Calculated properties

- HfZrSe4, sheet, +2.4% uniaxial strain in its plane, at right angles to a shortest lattice vector, other dimensions held: HSEsol electron affinity 4.98 eV
- In6Se5S, 2D slab, under an in-plane biaxial strain of -2.4%: DFT-LDA electron affinity 4.27 eV